WC run on GeSiCSn(11-20) surface (space group R3m), 3.7 Å thick finished: computed band gap = 0.82 eV
r²SCAN run on ordered CdSe0.25Te0.75 (space group Pm), substitutional In impurity at the Cd site (In_Cd) (site 2 of 4), substituted fraction x = 1/16 finished: substitution energy = 0.90 eV
vdW-DF-cx run on FePt (iron platinum), (110) thin film, film thickness ~8 Å finished: density of states within about 0.2 eV of the Fermi level = 1.116 states/eV per atom, spin polarisation near the Fermi level = -54.81 %, largest spin moment on one atom = 3.182 μB
r²SCAN run on In (space group Im-3m), (001) surface, 9.3 Å film finished: work function = 4.00 eV; vs expt.: In (phase not stated): work function 4.12 eV (polycrystal or average over low-index faces)
r²SCAN+D3(BJ) run on Ga3As2Sb (space group I-4m2), (100) surface, 6.2 Å film (remark: doubtful: it includes the strain energy of another functional's geometry) finished: surface energy = 0.81 J/m²
revPBE run on K5AuAsP (space group P63mc) finished: energy of mixing from K5AuAs2 and K5AuP2 in the P63/mmc structure = -0.631 meV/atom, hole mass (harmonic mean over directions) = 2.319 m_e
SevenNet-0 (machine-learned potential) run on VAlBi (space group P3112) finished: bulk modulus = 65 GPa
PBE run on ScHf3 (space group P63/mmc) finished: lattice constant a = 6.437 Å, lattice constant c = 5.051 Å
PET-OMat-S (machine-learned potential) run on ordered Hf0.5Ti0.5N (space group P4/mmm), substitutional H impurity at the N site (H_N) (next to 4 Hf and 2 Ti), doped at 1 in 16, biaxially strained by +2% in the (001) plane finished: substitution energy = 3.16 eV
PBE run on hexagonal close-packed nickel(10-10) surface, 17.2 Å thick finished: surface energy = 1.94 J/m²; vs expt.: Ni (Fm-3m): mean surface energy 2.28 J/m² (crystal-vapor)
PBE run on Sn4Ge3 (space group C2/m), (001) surface, 18.4 Å film finished: density of states within about 0.2 eV of the Fermi level = 0.471 states/eV per atom
PET-OMat-S (machine-learned potential) run on CdSnAsP (space group Cc) finished: shear modulus (Hill average) = 26.29 GPa, Young's modulus (Hill average) = 66.79 GPa, highest zone-centre vibration of the computed cell = 310.9 cm⁻¹, Poisson's ratio (Hill average) = 0.270, longitudinal speed of sound in a polycrystal = 4.076 km/s, transverse speed of sound in a polycrystal = 2.287 km/s
LDA run on white tin (tin), (1 0 0) slab, 14.8 Å thick (remark: doubtful: the k-mesh, or the interpolation on it, may be too coarse) finished: density of states within about 0.2 eV of the Fermi level = 0.573 states/eV per atom
PET-OMat-S (machine-learned potential) run on Sn4As3(10-11) surface (space group R-3m), 10.6 Å thick finished: surface energy = 0.43 J/m²
HSE06@PBE run on ZnSeO4 (zinc selenate) (space group P2/c), (0 0 1) slab, 9.6 Å thick (remark: doubtful: the cells may differ in a second way, such as a distortion that only some of them made, so their differences needn't come from the stated change) finished: ionization energy = 9.64 eV
PBEsol run on R8 germanium(11-20) surface, H-terminated 11.1 Å slab finished: surface energy relative to the bulk and H2 molecules = 0.498 J/m²
HSE06@PBE run on Hf2ZrSSe5 (space group Cm), 2D sheet, 2L finished: ionization energy = 6.09 eV
PBEsol run on CoNi3Si4 (space group R3), substitutional Zn impurity at the Co site (Zn_Co), substituted fraction x = 1/4 finished: density of states within about 0.4 eV of the Fermi level = 0.379 states/eV per atom
PBEsol run on Cs2PbSnCl6 (space group P4/mmm) finished: volume = 34.4 Å³ per atom
MACE-MPA-0 (machine-learned potential) run on high quartz (silica) finished: formation energy = -2.97 eV per atom; vs expt.: SiO2 (phase not stated): formation enthalpy -217.7 kcal/mol (298 K, crystalline)
PET-OMAD-S+D3(BJ) (machine-learned potential) run on Al3InAs2Sb2 (space group Fmm2) finished: formation energy = -0.14 eV per atom
PBE run on α-bismuth(11-20) surface, 13.7 Å thick finished: density of states within about 0.2 eV of the Fermi level = 0.318 states/eV per atom
PBE run on ordered NaCl0.75Br0.25 (space group Immm), neutral Br vacancy (V_Br), biaxially strained by -0.75% in the (100) plane, cell of 32 atoms (remark: doubtful) finished: net spin moment of the cell = 1.001 μB
r²SCAN run on RbKS3(1 0 0) surface (space group Cmc21), 11.0 Å thick finished: surface energy = 0.30 J/m²